Sc5PtAu4 [P4/mmm], (101) surface, 9.9 Å film by r2SCAN+SOC → E_vac − E_F 3.68 eV